First-principles data

crystal & symmetry & method & electron effective mass m* [mₑ] \\
\hline
TaSbO$_5$ & P4/nmm, tetragonal & r2SCAN & 0.44 \\